rev-vdW-DF2 predicts that CH3CHC(O)CHC* + O* -> CH2CHC(O)CHC* + OH* on Ru (0001) has a C–H distance in the transition state, breaking bond of 1.38 Å, a H–O distance in the transition state, forming bond of 1.21 Å, a magnitude of the imaginary frequency at the transition state in the rigid-slab approximation of 1319 cm⁻¹, a net charge on the adsorbate at the saddle point (Bader partitioning) of -1.54 e and a ZPE(TS) − ZPE(reactant state) of -0.12 eV.
r²SCAN+rVV10 predicts that aluminum-doped monoclinic ZrO2, S.G. P21/c, 6.25% cation-site doping, O-site vacancies 1.56% compensating and 1.56% uncompensated (relaxed lattice parameters and positions (zero stress), one Zr30Al2O62 SQS, no configurational averaging) has a theoretical density of 5.654 g/cm³ and an ω_eff of the polar phonons of 354 cm⁻¹.
r²SCAN+rVV10 predicts that the reaction [C2H3O2]* + HfCp2Cl2 → Cl* + [C2H3O2]Hf(C5H5)2Cl* (HfCp2Cl2 = dichlorobis(cyclopentadienyl)hafnium) at a full inhibitor layer of acetic acid (bound by AcOH + OH* → C2H3O2* + H2O; 6.7 per nm²), less one molecule per cell, on OH-terminated amorphous HfO2 (6.7 OH nm⁻²) (simulation cell cross-section 1.19 nm²) (remark: an unconfirmed saddle; one patch of a glass that a learned potential made) has a partial charge of the reacting O atom at the transition state from Bader analysis of -1.31 e and a partial charge of the reacting Cl atom at the transition state from Bader analysis of -0.72 e.
B2GP-PLYP-D3(BJ)//ωB97X-D3(BJ) gives the gas-phase dissociation AlMe2(iBu) → AlMe2 + iBu (remark: not checked against measurements) a BDE(0 K) of 3.30 eV.